[r²SCAN] W diffusion along the Σ13 (431)[-111] symmetric tilt grain boundary in bcc Mo (remark: this method missed its lab check): energy of substitutional W relative to the lowest-energy W configuration there = 0.00 eV, E(W_Mo + V_Mo pair) − E(most stable W state there) = 1.78 eV, energy of the W interstitial/interstitialcy relative to the lowest-energy W configuration there = 2.24 eV